{"formula": "Hf2CoIn", "sg": "P4/mmm", "case": "spins ferromagnetic", "xc": "r²SCAN-L", "magnetic moment [μB/atom]": 0.29}
{"formula": "C10H12Cl2CuN4O2", "sg": "P-1", "xc": "r2SCAN", "magnetic moment [μB/atom]": 0.03}
{"formula": "Fe2B", "sg": "I4/mcm, No. 140", "case": "at 4.5 GPa", "xc": "MVS", "magnetic moment [μB/atom]": 1.53, "observed": "Fe2B (Al2Cu type, I4/mcm) at ambient pressure: saturation moment per atom 1.28 μB (bulk magnetic measurements)"}
{"formula": "VCo3Ni2", "sg": "C2/m, No. 12", "xc": "r2SCAN", "remark": "doubtful", "magnetic moment [μB/atom]": 0.65}
{"formula": "MnTe", "sg": "P63/mmc", "case": "+2% biaxial strain in the (0001) plane, other dimensions held", "xc": "HSE06", "magnetic moment [μB/atom]": 0.00}
{"formula": "VFeIrNi", "sg": "Pmmm, No. 47", "xc": "r2SCAN", "remark": "doubtful", "magnetic moment [μB/atom]": 0.43}
{"formula": "rutile VO2", "sg": "P42/mnm", "case": "+2.25% shear strain between [110] and [001]", "xc": "MS-B86bl", "magnetic moment [μB/atom]": 0.33}
{"formula": "HfV2Se6", "sg": "C2/m, No. 12", "xc": "HSE06", "magnetic moment [μB/atom]": 0.27}